Computed values

tetragonal Ca2SiB2O7 [P-421m]; r²SCANh; static dielectric constant: 8.5
Mg3BN3 [P63/mmc]; r2SCAN; static dielectric constant: 8.7